interstitial C near the interface between nitrided SiO<sub>2</sub> and the polar faces of 4H-SiC (5.5 Å into the amorphous SiO2 from interface 1, the Si face, (0001), of 4H-SiC against nitrided SiO2, bonded to 1 O + 1 Si at charge +2, bonded to 1 O + 2 Si at charge -1) was studied in HSE06 (remark: one site in one model), where its net spin polarization N↑ − N↓ in charge state +2 equals 0.00 μB, its shortest bond distance from the C atom, to a neighbouring O, charge state +2 equals 1.112 Å and its IAO partial charge on C (charge state +2) equals 0.34 e.